1. PbBiMnO6 (P-31c): DFT-r2SCAN sizes of spin moments (with spin-orbit coupling, Mn) 2.43 μB
2. Ta2NbCr (P4/mmm): DFT-r2SCAN sizes of spin moments (with spin-orbit coupling, Cr) 0.76 μB